DFT results

* reaction Co(iPr-amd)2(g) + 3/2 chd(g) → Co(s) + 21/2 C2H4(g) + 4 HCN(g), chd: 1,3-cyclohexadiene, iPr-amd: N,N'-diisopropylacetamidinate: RPBE//rev-vdW-DF2 (remark: this method missed its lab check, putting depositions too far uphill) electronic contribution to the reaction energy 8.94 eV, reaction free energy at 200 °C with each gas at 1 bar -1.78 eV, reaction free energy at 300 °C with each gas at 1 bar -3.76 eV, reaction free energy at 400 °C with each gas at 1 bar -5.73 eV
* the reaction Ti(N(CH3)2)3Cp(g) + 1/2 Si2Cl6(g) → TiSi(s) + 4 C2H4(g) + 3 HCN(g) + 1/2 H2(g) + 3 HCl(g): rev-vdW-DF2 (remark: this method missed its lab check, putting depositions too far uphill) electronic contribution to the reaction energy 10.30 eV, reaction free energy at 200 °C with each gas at 1 bar 2.85 eV, reaction free energy at 300 °C with each gas at 1 bar 1.49 eV, reaction free energy at 400 °C with each gas at 1 bar 0.14 eV